Computed values

When BaLa2O5Ti [Immm, No. 71] is calculated with r2SCAN+U, the cell volume per atom is 16 Å^3/atom.
We ran r²SCAN on Co3NiSc4 [P4/mmm, No. 123] and found that its cell volume per atom is 16 Å^3/atom.
We ran r²SCAN on Mg2ScSn [P4/mmm, No. 123] and found that its worst-axis ρ0λ is 18.0 ×10⁻¹⁶ Ω m².
We ran r2SCAN+rVV10 on Y4BCl6 [Pbam] and found that its mean Y Bader volume is 15.2 Å³, its mean B Bader volume is 24.9 Å³ and its mean Cl Bader volume is 31.4 Å³.
We ran r²SCAN on AgPd14Sn [P4/mmm, No. 123] and found that its worst-axis ρ0λ is 11.6 ×10⁻¹⁶ Ω m².
We ran r²SCAN on AlCs2H6K [Fm-3m, No. 225] and found that its cell volume per atom is 17 Å^3/atom.
When Ba3Pt4Sb4 [Immm, No. 71] is calculated with HSE, the calculated bandgap is 0.0 eV.
We ran r²SCAN on Mn3CrTe4 [P-3m1] and found that its optical dielectric constant (real part, 633 nm) is 12 and its ε2 at 633 nm is 9.0.
We ran GW (G0W0@r2SCAN) on dolomite-type BaTi(BO3)2 [R-3] and found that its calculated bandgap is 5.0 eV.
When neptunocene (C16H16Np) is calculated with r2SCAN+rVV10, the E_f is 0.0 eV per atom.
We ran r2SCAN+rVV10 on C4H10Cl2FeN2 [C2/c] and found that its magnetic moment is 0.2 μB per atom.
When AuPdSnY [F-43m, No. 216] is calculated with r²SCAN, the CIELAB lightness is 81, the CIELAB a* is 8, the b* (CIELAB color) is 20 and the colour coordinate C* (CIELAB) is 21.
When CrHfSe4Tl [P2/m, No. 10] is calculated with r2SCAN+rVV10, the per-atom electron population of the occupied Tl(6s) states is 1.9, the DOS-weighted average of E − E_VBM over occupied Tl 6s states is -4.88 eV, the per-atom electron population of the occupied Tl(6p) states is 0.9, the per-atom electron population of the occupied Cr(3d) states is 4.7, the DOS-weighted average of E − E_VBM over occupied Cr 3d states is -2.23 eV and the per-atom electron population of the occupied Hf(5d) states is 2.6.
When Co2FeGe [P4/mmm, No. 123] is calculated with r²SCAN, the plasma frequency ωp is 5.58 eV, the rms band velocity at the Fermi level is 7.85 ×10⁵ m/s, the ρλ is 13.8 ×10⁻¹⁶ Ω m², the lowest free-carrier plasma energy is 5.50 eV, the ωp,max is 5.62 eV and the ρλ along the most favorable axis is 13.3 ×10⁻¹⁶ Ω m².
When C4HN5 [P21/c, No. 14] is calculated with r2SCAN+rVV10, the nearest-neighbour H–N distance is 1.02 Å, the nearest-neighbour C–N distance is 1.15 Å and the nearest-neighbour N–N distance is 1.31 Å.
We ran r2SCAN+rVV10 on K2PuS3 [C2/m, No. 12] and found that its E_f is -1.7 eV per atom.
When the 237Np Mössbauer spectrum of Na3Np3PuS8 [R-3m, No. 166] is calculated with r²SCAN, the isomeric shift of Np referred to NpAl2 is 16 mm/s.
We ran r²SCAN on SrY2Sn2 [P4/mbm] and found that its Bader partial charge averaged over Sr sites is 1.16 e, its Bader partial charge averaged over Y sites is 1.26 e and its Bader partial charge averaged over Sn sites is -1.85 e.
We ran r²SCAN on KO5S2Ti2Y2 [P4/mmm, No. 123] and found that its site-averaged Ti spin moment (incl. induced contributions) is 0.50 Bohr magnetons.
We ran r²SCAN on AgNbF6 [P42/mcm] and found that its bulk modulus B0 is 41 GPa.
When Br6CsIn2Ti [Cm, No. 8] is calculated with r2SCAN+U+rVV10, the magnetic moment is 0.0 μB per atom.
When B10CaEu2O19 [C2, No. 5] is calculated with r²SCAN, the magnetic moment is 0.4 μB per atom.
We ran r²SCAN on Cd2K3RbSn2 [Pm, No. 6] and found that its bandgap (r2SCAN, SOC not included) is 0.22 eV.
When CoPd [Cmcm] is calculated with r²SCAN, the Co magnetic moment is 2.20 Bohr magnetons and the Pd magnetic moment is 0.32 Bohr magnetons. Measurements on CoPd (phase not stated) find an ordered moment of 0.35 μB (for Pd, neutron diffraction). Measurements on CoPd (phase not stated) find an ordered moment of 2 μB (for Co, neutron diffraction).